Simulation summary

CuIrS₂ (#12) | DFT-LDA | harmonic average of the effective mass of holes over crystal directions 0.944 m_0
Zr2S3Se (C2/m), Te substituting for Se, 1 in 6 | HSE06+D3(BJ) | calculated width of the largest electronic gap close to EF 0.848 eV | calculated highest occupied to lowest unoccupied eigenvalue gap 0.848 eV
ordered Hf₀.₂₅Ti₀.₇₅Zn₂ (#156), neutral hafnium on the zinc site (HfZn) (site 1 of 4), 36 atoms per supercell | GGA-PBEsol | electronic density of states near the Fermi level (within about 0.4 eV) 0.753 states/eV per atom | near-EF spin polarization -6.26 % | net spin magnetisation per cell 11.52 μB | maximum site-projected spin moment 0.957 μB
AlInSi₂Sr₃ (010) (#44), 9.5 Å thick | r²SCAN | vacuum work function 3.20 eV
Li3TaO4 (C2/m), (010) surface, 6.1 Å film | HSE | surface energy σ 1.12 J/m^2
AlLu₃O₆ (#148), neutral aluminum on the lutetium site (AlLu), 40-atom supercell, referenced to the pure elements | r2SCAN+D4 | energy of formation 2.89 eV
ordered In₀.₅Ga₀.₅As₀.₂₅Sb₀.₇₅ (112̄0) (#156), 11.0 Å thick | r2SCAN+D3(BJ) | ionisation energy 4.85 eV
Ga4PBi2Sb (P-42m) | PBEsol+D3(BJ) | electronic density of states near the Fermi level (within about 0.4 eV) 0.078 states/eV per atom | excess enthalpy over a mechanical mixture of P4̄3m Ga₄PBi₃ and P4̄3m Ga₄PSb₃ 3.719 meV atom⁻¹